Calculations on a (0001) slab of NbRu3 [P63/mmc, #194] (8.7-Å-thick slab) with HSEsol (remark: doubtful: the k-mesh, or the interpolation on it, may be too coarse) yield a work function of 4.54 eV. Calculations on the (10-10) surface of Sn2GeSi [P-3m1] (14.6 Å film, hydrogen-capped) with r2SCAN meta-GGA yield a work function of 4.20 eV. With DFT (PBEsol), we obtain for a (100) slab of Co2Cu5 [C2/m, #12] (12.3-Å-thick slab) a work function of 4.78 eV. With r2SCAN+D3(BJ), we obtain for a (11-20) slab of Zr4InC2S [P-6m2, #187] (8.4-Å-thick slab) a work function of 3.06 eV. Calculations on a (110) slab of VW2Si6 [I4/mmm, #139] (4.5-Å-thick slab) with vdW-DF3-opt1 yield a work function of 4.51 eV. Calculations on a (110) slab of Ti4MnCo5 [P4/mmm, #123] (6.2-Å-thick slab) with DFT (PBEsol) yield a work function of 4.35 eV. Calculations on a (11-20) slab of Mg4Rh2SnGe [P-6m2, #187] (11.0-Å-thick slab) with DFT (PBEsol) yield a work function of 4.24 eV. Calculations on a (010) slab of La2NiAgZn [P21/m, #11] (4.5-Å-thick slab) with HISS+SOC yield a work function of 2.85 eV.